DFT results

With r²SCAN, we obtain for an H atom (neighbours Ga at 1.75 Å (which has 4 O), Ga at 1.87 Å (4 O); nearest O at 2.56 and 2.60 Å) at an O vacancy holding one H (charge 0; as H on metal; the missing O was bonded to 2 In and 1 Ga; nearest metals Ga at 1.6 Å, In at 1.8 Å, In at 3.2 Å, Ga at 3.2 Å and Zn at 3.5 Å) in amorphous InGaZnO_x (In/Ga/Zn molar ratio 2/1/2) (remark: a learned potential made the glass; this form is never the stable one in HSE06) a spin-up minus spin-down s-electron count in the atomic PAW sphere of 0.029 electrons.